Computed values

Within ωB97M-V//r²SCAN+rVV10, the reaction Ta-O-H* + Hf(NMe2)4 → Ta-O-Hf(NMe2)3* + HNMe2 (next cycle's ligand exchange; following O-H* + TaCl5 → O-TaCl4* + HCl and then O-TaCl4* + H2O → O-TaCl3(OH)* + HCl and then O-TaCl3(OH)* + H2O → O-TaCl2(OH)2* + HCl and then O-TaCl2(OH)2* + H2O → O-TaCl(OH)3* + HCl and then O-TaCl(OH)3* + H2O → O-Ta(OH)4* + HCl; the grafted Ta is bonded to one O and one OH of the surface) on α-cristobalite SiO2(101) with 4.9 single Si-OH groups per nm² (1.63 nm² surface cell) (remark: not checked against measurements) is found to have a reaction energy with both reactants and products at infinite separation of -1.69 eV, a reaction energy excluding product desorption (separated reactants to adsorbed products) of -2.55 eV and a ΔE_des of the gaseous product of 0.85 eV.
RuH2(PF3)3(a) → RuH2(PF3)2(a) + PF3(a) on the ruthenium (0001) surface was studied in RPBE//rev-vdW-DF2 (remark: this method puts whole depositions too far uphill; a ligand is bound by another atom than usual), where its energy of reaction with all species adsorbed separately equals -0.13 eV.
MoH_ads → Mo_ads + H_ads on the (110) surface of molybdenum was studied in rev-vdW-DF2 (remark: this method puts whole depositions too far uphill), where its energy of reaction with all species adsorbed separately equals -0.17 eV.
Within optB88-vdW//rev-vdW-DF2, the reaction Rh(cod)* + O* → Rh(cyclo[CCH2CH2CHCHCH2CH2CH])* + OH* on Rh(211) (cod: 1,5-cyclooctadiene) (remark: this method puts whole depositions too far uphill) is found to have an energy of reaction with all species adsorbed separately of -0.29 eV.